First-principles data

According to r²SCAN, the (110) facet of ordered MgZr0.5Ti0.5 [#99] (8.4 Å slab) has a surface energy per unit area of 1.4 J/m².